HgGaGeI [Pmma] by HSE06+D3 => mean atomic volume 30.5 Å^3/atom